First-principles data

With r2SCAN+rVV10, we obtain for Y6Rh2AuTe3 (space group C2/m) a wavelength of the reflectance dip of 630 nm and a R at the reflectance dip of 28 %. Calculations on AgMn2Cl8 (space group P-1) with r2SCAN+U+rVV10 yield a Mn–Cl nearest-neighbor distance of 2.19 Å and an Ag–Cl nearest-neighbor distance of 2.46 Å. With r2SCAN meta-GGA, we obtain for ScFeNiP2 (space group I-4m2, no. 119) a free-carrier plasma energy without interband screening of 4.09 eV, a minimum unscreened ħω_p over polarizations of 3.71 eV, a lowest plasmon excitation energy of 19.71 eV, a percentage of solar radiation absorbed by an opaque slab of 48 %, a T_lum (film thickness 10 nm) of 29 % and a width of the hyperbolic region of 0.00 eV. Calculations on C11H11CdN3O8 (space group P-1, no. 2) with r2SCAN+rVV10 yield a ratio of bulk modulus to shear modulus of 2.76, a longitudinal wave velocity of 3.72 km s⁻¹, a transverse speed of sound of 1.84 km s⁻¹, an average acoustic velocity of 2.06 km s⁻¹, a Debye temperature of 289 K and a glass limit of κ_lat of 0.91 W/m·K. With r2SCAN+rVV10, we obtain for CuC3N3H4Br (space group P-1, no. 2) a G-modulus of 8.9 GPa, a Young's modulus of 23.8 GPa, a Poisson ratio of 0.34, a density ρ of 2.66 g/cc, an incompressibility K of 19.2 GPa and a universal anisotropic index of 11. Calculations on ZrCu2 (space group P6/mmm, no. 191) with r2SCAN meta-GGA yield an elastic constant C11 of 234 GPa, an elastic constant C12 of 113 GPa, an elastic constant C13 of 91.3 GPa, an elastic constant C33 of 158 GPa and an elastic constant C44 of 50.5 GPa. Calculations on Ta2Cr4Al3C3 (space group C2/c, no. 15) with r2SCAN meta-GGA yield a max. atomic-sphere spin moment ms of 1.15 μ_B and a total energy of the lowest non-AM ordering minus that of the lowest AM ordering of -39 meV per magnetic atom. With r2SCAN meta-GGA, we obtain for Y4AsSe3 (space group Pm-3m) (remark: metallic, and in good metals electrons carry most of the heat) a ratio of bulk modulus to shear modulus of 1.82, a longitudinal wave velocity of 5.04 km s⁻¹, a transverse speed of sound of 2.84 km s⁻¹, an average acoustic velocity of 3.16 km s⁻¹, a Debye temperature of 326 K and a glass limit of κ_lat of 0.72 W/m·K.